At the N12 level, Ti2MoPd [P4/mmm] shows a DOS near EF (about ±0.2 eV) of 0.691 states/eV per atom, a mean carrier speed at the Fermi energy of 3.120 10⁵ m/s, a free-carrier plasma energy averaged over all directions of 4.116 eV, an in-plane Drude plasma frequency of 4.275 eV, an intraband plasma energy for polarisation parallel to the c axis of 3.776 eV and a direction-averaged resistivity scaling figure of merit (ρ0λ) of 12.51 10⁻¹⁶ Ω m².
At the rev-vdW-DF2 level, trigonal YTiZr [P3m1] (on the lattice of YScZr) shows a DOS near EF (about ±0.2 eV) of 1.857 states/eV per atom and a mean carrier speed at the Fermi energy of 2.184 10⁵ m/s.
According to r2SCAN, MoGeSi [C2/m] has a DOS near EF (about ±0.2 eV) of 0.088 states/eV per atom, a free-carrier plasma energy averaged over all directions of 2.208 eV and a direction-averaged resistivity scaling figure of merit (ρ0λ) of 60.21 10⁻¹⁶ Ω m².
According to PBEsol, orthorhombic Y2CoRu3P4 [C222] (-1% biaxial strain in the (001) plane) has a DOS near EF (about ±0.2 eV) of 0.508 states/eV per atom, a strain-induced change in total energy of 3.680 meV/atom and a mean in-plane stress (negative in compression) of -3.974 GPa.
According to r2SCAN-L, hexagonal Mn3Ge [P63/mmc] (+0.8% biaxial strain in the (0001) plane) has a DOS near EF (about ±0.2 eV) of 0.603 states/eV per atom, a spin polarization near the Fermi level of -12.09 % and a largest local spin magnetic moment μ_spin of 3.254 μB. Measurements on unstrained Mn3Ge (D0_19, P63/mmc) find an ordered moment of 2.4 μB (for Mn, 77 K, composition Mn3.4Ge).
According to SCAN+rVV10, B82-Zr2Al [P63/mmc] has a DOS near EF (about ±0.2 eV) of 0.867 states/eV per atom.
According to r2SCAN, orthorhombic Cu2GeSe3 (-1% biaxial strain in the (010) plane) has a DOS near EF (about ±0.2 eV) of 0.113 states/eV per atom, a strain-induced change in total energy of 1.699 meV/atom and a mean in-plane stress (negative in compression) of -1.286 GPa.
At the LDA level, trigonal Pt7Ni2 [P-31m] shows a DOS near EF (about ±0.2 eV) of 1.706 states/eV per atom, a spin polarization near the Fermi level of -39.44 % and a largest local spin magnetic moment μ_spin of 0.840 μB.